Calculated properties

Within r2SCAN meta-GGA, Al3O4(OH) [Cc] is found to have a bulk modulus of 211 GPa.